Simulation summary

Calculations on a neutral B interstitial in Zr2Ti3N5 (Immm) (50-atom cell) with r²SCAN yield a maximum host-atom displacement of 1.377 Å.
With r²SCAN, we obtain for a neutral Li interstitial in CaMg6ZnO8 (P4/mmm) (32-atom cell) a maximum host-atom displacement of 0.508 Å.
With r²SCAN, we obtain for the neutral H_i defect in B1 Pd6 Si1 Sr2 (C2/m) (supercell of 30 atoms) a maximum host-atom displacement of 0.050 Å.
With r2SCAN+D3(BJ), we obtain for a neutral W interstitial in TaW3S7Se (Cm) (24-atom cell) (remark: doubtful: the cells may differ in a second way, such as a distortion that only some of them made, so their differences needn't come from the stated change) a maximum host-atom displacement of 0.948 Å.